DFT results

Compound & Symmetry & Case & Functional & Electron affinity χ [eV] \\
\hline
(110)-oriented ScGaAlN$_3$ surface & I4mm & film thickness 8.6 Å & LDA & 2.94 \\